Compound; Case; Functional; Remark; Absolute IR intensity A per cell (E-field perpendicular to the surface) [km/mol]
SiO2 (amorphous, surface OH: 4.1 nm⁻²); "band of the antisymmetric deformation of CH3 bonded to C (mixed with the scissor of CH2 bonded to C and N; 4 modes per cell) at the reacting site after the step O-H* + O-Hf(NEtMe)3* → (O)2Hf(NEtMe)2* + HNEtMe (earlier: Hf(NEtMe)4 binds at O-H and loses NEtMe as HNEtMe), slab model with a cell area of 1.5 nm²"; DFT (PBEsol); "not checked against measurements; one small patch, and a learned potential made the glass; the product may have lower forms"; 5.8